Within r2SCAN+rVV10, monoclinic CeCoC2(010) surface (Cc, monoclinic) (13.0 Å slab) is found to have a density of states within about 0.2 eV of the Fermi level of 1.230 states/eV per atom.

Within r²SCAN, a Cd dopant on a Cu site (Cd_{Cu}) in tetragonal LaYAgCu (P4mm, tetragonal) (1 in every 8 substituted) is found to have a lattice constant a of 3.617 Å, a lattice constant c of 7.429 Å, a mean distance from the doped site to its 13 nearest neighbours of 3.349 Å and a change in volume per atom of 1.307 %.

orthorhombic Sc2HfZr3Al6 (Imm2, orthorhombic) was studied in r²SCAN, where its density equals 5.094 g/cm³, its mean distance to the nearest neighbour equals 2.971 Å, its lattice constant a equals 4.286 Å, its lattice constant b equals 8.322 Å, its lattice constant c equals 12.87 Å and its mean distance from Zr to its 12 nearest neighbours equals 3.001 Å.

A neutral Cr-on-Ni antisite in Cr2NiB2 (P4/mbm) (40-atom cell, from the pure elements) was studied in AM05 (remark: doubtful: it includes the strain energy of another functional's geometry), where its defect formation energy equals -0.26 eV.

A Na dopant on a Ni site (Na_{Ni}) in tetragonal dinickel boride (I4/mcm, tetragonal) (1 in every 16 substituted) was studied in PBEsol+DMFT, where its largest lasting moment of a d shell in the paramagnet equals 0.084 μB and its largest instantaneous moment of a d shell equals 1.041 μB.

Within HISS, a neutral K self-interstitial (K_{i}) in monoclinic potassium tetrafluoromanganate(III) (P21/c, monoclinic) (24-atom host supercell) is found to have a calculated widest gap near the Fermi level of 1.450 eV, a calculated gap between filled and empty levels of 1.117 eV, a net spin moment of the cell of 17 μB and a largest spin moment on one atom of 4.172 μB.

The (001) surface of rock-salt InSe (Fm-3m) (17.4 Å film) was studied in PET-OMat-S (machine-learned potential), where its surface energy equals 0.15 J/m².

A neutral Si vacancy (V_{Si}) (next to 9 Si, 1 Ti, 2 W and 2 Zr) in orthorhombic ZrTiW2Si8 (C222, orthorhombic) (24-atom host supercell) was studied in OFR2, where its density of states within about 0.4 eV of the Fermi level equals 0.327 states/eV per atom.